B3LYP-D4/C-PCM run on TS3 structure on the aqueous-phase pathway for Sn–O scission of Sn(OH)3-OSn(OH)3 (a molecular model of SnO2) by the HF2⁻ anion, no further explicit waters, etchant at 1 mol/L, a path on which the metal first binds the new group; at this point: H transfer finished: distance between the central Sn and the leaving O = 2.006 Å, magnitude of the imaginary vibrational frequency = 1259 cm-1
HSE run on hexagonal La2O3, Co_La center, overall spin moment 4 μB when the defect charge is 0, 3 μB when it is -1 (remark: such energies were too low in their lab check) finished: vertical photoluminescence energy for electron capture at charge 0 = 1.87 eV, vertical photoionisation energy for electron release from charge state -1 = 4.43 eV
HSE06 + one-dimensional multiphonon theory run on HfZrO4 (Pc), Al on Zr's site, net spin 2 μB at charge +1 and 1 μB at charge 0 (remark: the same atoms are lower as another defect; the host also self-traps holes; from an extrapolated curve; such values missed their lab check badly, and real capture can be far faster) finished: direct MPE hole capture cross section at room temperature (initial charge 0) = 2.3e-15 cm², direct MPE hole capture cross section at 150 K (initial charge 0) = 1.3e-15 cm², direct MPE hole capture cross section at 450 K (initial charge 0) = 3.2e-15 cm², direct multiphonon rate coefficient for hole capture at room temperature into the defect with initial charge q = 0 = 1.7e-08 cm³/s, apparent activation energy Eσ for hole capture at charge 0, from the cross-section near 300 K = 0.02 eV
TASK run on H interstitial near the amorphous La2O3/amorphous SiO2 interface, within amorphous SiO2, 3.5 Å off interface 2, attached to 1 O in charge state q = +1, to 1 Si in charge state q = -1 (remark: one site in one model; a metastable level in HSE06; its depth differs with its charge; the same calculation in HSE06 missed its lab check) finished: thermodynamic transition level ε(0/-1) relative to the valence band maximum of amorphous La2O3 = 1.24 eV
r2SCAN with semicore states run on a-InGaO (In:Ga = 2:1), O atom (bonded to 1 In and 2 Ga at 1.90 to 2.18 Å), defect-free quenched configuration #8 (remark: such values missed their lab check; a learned potential made the glass) finished: electric quadrupole coupling constant C_Q of the O-17 nucleus = -3.85 MHz
HSE06 on r2SCAN+rVV10 geometries run on bilayer of BiTeI (Te-Bi-I from the bottom) in AbC AbC stacking, site order: bottom to top, uppercase = anion (remark: not checked against measurements) finished: valence band maximum with respect to the top-side vacuum level, at 0.24 of the Γ→K distance = -6.371 eV, layer-projected weight of the valence band maximum (VBM) on layer 1 from the bottom = 6 %, layer-projected weight of the valence band maximum (VBM) on layer 2 from the bottom = 94 %, Γ-point CB edge position vs. top vacuum level = -4.718 eV, CBM weight on layer 1 from the bottom = 91 %, CBM weight on layer 2 from the bottom = 9 %
TASK run on interstitial hydrogen close to the interface between pseudomorphic In0.5Ga0.5As and InP(001), 8.9 Å into In0.5Ga0.5As from interface 1, bonded to 1 As in charge state +1 and to 1 Ga in charge state -1 (remark: one site in one model; shallow levels aren't counted) finished: q(EF = E_VBM), In0.5Ga0.5As = 1 e, thermodynamically stable charge state at EF = E_CBM in In0.5Ga0.5As = -1 e
r²SCAN run on interstitial H in non-crystalline In-Y oxide of metal ratio In:Y = 5:1, q = -1, H–In = 1.88 and 1.89 Å, nearest O at 2.50 Å from H (remark: a learned potential made the glass; this method's wavenumbers just missed their lab check) finished: highest harmonic vibrational frequency of H = 1486 cm-1, net Bader charge of H = -0.45 e
r2SCAN+rVV10//rev-vdW-DF2 run on surface reaction Al(CH3)3* + ZrF4* → Al(CH3)3F* + ZrF3* on an Al-terminated (110) slab of D0_23 ZrAl3 (remark: this method puts whole depositions too far uphill) finished: reaction energy at infinite separation of the adsorbed species = 1.08 eV
rev-vdW-DF2 run on the reaction H2O2* → OOH* + H* on Mo(110) precovered with 2.3 (Cp) per nm², 1.75 nm² cell (remark: this method missed its lab check on clean surfaces' barriers; only an estimate, as no saddle converged; a reactant or product has no intact minimum) finished: transition-state energy relative to the gas-phase reactant = -1.53 eV
r²SCAN run on zircon-type HfSiO4, Si_Hf-V_O pair, charge -2, atom: O with 2 Si at 1.63 to 1.89 Å and 1 Hf at 2.23 Å, 1.9 Å from the defect finished: ground-state Bader charge of O = -1.59 e, Bader charge difference Δq of O (defective minus pristine crystal) = -0.11 e
LAK on r2SCAN geometries run on a-GaZnO (Ga:Zn = 1:1), O atom (bonded to 2 Ga and 2 Zn; 3.78 Å from the defect) at interstitial H (charge +1; as a hydroxyl; nearest metals Zn at 2.5 Å, Ga at 2.5 Å, Ga at 2.5 Å, Ga at 2.6 Å and Zn at 2.8 Å) (remark: such values missed their lab check; a learned potential made the glass; includes a lasting rearrangement of the glass) finished: electric quadrupole coupling constant C_Q of the O-17 nucleus = 2.23 MHz
TASK run on Ga substituting for Hf near the a-HfO2/a-InGa3Zn2O8 interface, site in the amorphous HfO2 film, 0.8 Å off interface 2, CN = 6 (O) (remark: one site in one model; involves a charge at which the stack's own anions bond to each other; the same calculation in HSE06 missed its lab check) finished: U_eff (q = 0) = -0.48 eV
r2SCAN molecular dynamics run on (110) surface of copper, initially bare, with 16.7 sulfur atoms added per square nanometer, recoil ejection of S from the surface, outward normal impulse on an outermost sulfur atom bound to the surface via 4 copper neighbors, recoil energy 5.734 eV, one trajectory in a 0.72 nm² simulation cell at 0 K finished: S rise (t = 9.11 fs) = 0.52 Å, S rise (t = 19.53 fs) = 1.06 Å, S rise (t = 32.38 fs) = 1.58 Å, S rise (t = 45.71 fs) = 2.02 Å, S rise (t = 66.15 fs) = 2.54 Å, S rise (t = 91.38 fs) = 3.01 Å
GGA-PBEsol run on GaN (No. 186), ordered alloy formed by replacing 1 out of every 8 Ga atoms with Si, WZ structure, P3m1 Ga7SiN8 cell, charge state q = 0, tension ∥ [0001], other σij = 0 (remark: not checked against measurements; earlier instabilities weren't tested) finished: ideal tensile strength σ_ideal at the first Cauchy stress maximum = 24.1 GPa, engineering tensile strain at peak stress = 12.5 %, Δσ_ideal/σ_ideal(pure host) = -28.2 %
harmonic transition-state theory on RPBE//rev-vdW-DF2 run on HCO* → CH* + O* on C-precovered, Si-terminated Mo3Si(110) (11.1 C/nm²), periodic surface cell of 1.35 square nanometres (remark: the surface itself rearranges; the layer rearranges into a lower form than its reference; the layer has a lower arrangement that the search missed; counts from the reactant's rearranged layer; may include a further rebuilding of the surface) finished: log10(kf/s⁻¹) at 200 °C = 3.5, log10(kf/s⁻¹) at 300 °C = 5.3, log10(kf/s⁻¹) at 400 °C = 6.5
r2SCAN molecular dynamics run on reconstructed variant of OH-bearing amorphous SiO2, recoil ejection of Si(OH) from the surface, Si(OH) with 3 Si-O bonds to the surface given 25.65 eV of translational energy straight out along the normal, its Si starting 1.69 Å under the highest atom, single run in a 1.45 nm² cell at 0 K (remark: a learned potential made the glass) finished: potential energy change at 55.2 fs = 16.11 eV, potential energy change at 66.03 fs = 17.97 eV, potential energy change at 80.16 fs = 18.97 eV
HSE run on zinc-blende ZnSe (F-43m), vacancy of Zn next to interstitial H, in its lowest form at each charge (remark: not checked against measurements) finished: trace of the relaxation volume tensor for q = -1, EF at the VBM = -5.6 Å^3, trace of the relaxation volume tensor for q = -1, EF at the CBM = -17.2 Å^3, change in formation energy per unit tensile biaxial strain in the (001) plane for charge state -1 with the Fermi level at the valence band maximum = 19 meV/%, minimum ∂E_form/∂ε over orientations, uniaxial tension along [110] with lateral relaxation, charge state -1, Fermi level at Ev = 3 meV/%, formation energy change per unit tensile strain under [110] uniaxial stress, highest value over orientations, q = -1, EF at the valence band maximum = 15 meV/%
r2SCAN with semicore states run on amorphous 1:4:1 indium-gallium-zinc oxide, O atom (bonded to 1 In, 1 Ga and 1 Zn at 1.82 to 2.12 Å), defect-free quenched configuration #8 (remark: such values missed their lab check; a learned potential made the glass) finished: electric quadrupole coupling constant C_Q of the O-17 nucleus = 5.23 MHz
DD-PBE0 on HSE06 geometries run on theta-Al2O3 (C2/m), F on O's site next to N on O's site, charge +1, spin 1/2, on the O site with 3 Al at a mean 1.83 Å and the O site with 3 Al at a mean 1.79 Å, about C1 symmetry, nucleus: Al with 4 O at 1.86 to 1.99 Å and 1 N at 1.88 Å, 1.88 Å from the atom with the most spin (remark: the sign means little, as η is near 1) finished: ²⁷Al nuclear quadrupole coupling constant (NQCC) = -12.0 MHz
r2SCAN with half a core hole run on a-InZnO (In:Zn = 1:5), O atom (neighbours Zn at 1.97 Å (which has 4 O), Zn at 2.01 Å (4 O), Zn at 2.01 Å (4 O), Zn at 2.10 Å (4 O); 2.02 Å from the defect) at an O vacancy (charge +2; the missing O was bonded to 4 Zn; nearest metals Zn at 1.9 Å, Zn at 2.0 Å, Zn at 2.1 Å, Zn at 2.9 Å and Zn at 3.3 Å) (remark: such values missed their lab check; a learned potential made the glass) finished: shift in the O K-edge absorption threshold with respect to the same atom without the defect = 0.50 eV, shift in the center of gravity of the O K-edge absorption relative to the same atom without the defect = -0.17 eV
ωB97M-V//ωB97X-D3(BJ) run on gas-phase ligand exchange Rh(Me-amd)(CO)2 + AlCl3 → RhCl(CO)2 + Al(Me-amd)Cl2, Me-amd: N,N'-dimethylacetamidinate (remark: not checked against measurements) finished: enthalpy change at 298 K from the separated reactants to the singlet activated complex of step 1 of 2 = -152.5 kJ/mol
HSE06 on r2SCAN geometries run on a-GaZnO (Ga:Zn = 1:5), O atom (bonded to 1 Ga and 2 Zn; 3.58 Å from the defect) at an O vacancy holding one H (charge +1; as H on metal; the missing O was bonded to 1 Ga and 2 Zn; nearest metals Zn at 1.7 Å, Zn at 1.8 Å, Ga at 2.9 Å, Zn at 3.0 Å and Zn at 3.5 Å) (remark: such values missed their lab check; a learned potential made the glass) finished: electric quadrupole coupling constant C_Q of the O-17 nucleus = 4.93 MHz
r²SCAN run on α-quartz GeO2, F_O-F_O pair, in the q = 0 charge state finished: Bader atomic charge at a single O site (distance to defect centre: 3.7 Å) = -1.24 e, Bader atomic charge at a single Ge site (distance to defect centre: 3.8 Å) = 2.55 e, average partial charge from Bader analysis of 2 oxygen atoms 3.9 Å away from the defect center = -1.25 e, Bader atomic charge at a single Ge site (distance to defect centre: 4.0 Å) = 2.52 e, Bader atomic charge at a single O site (distance to defect centre: 4.0 Å) = -1.26 e, Bader atomic charge at a single O site (distance to defect centre: 4.3 Å) = -1.24 e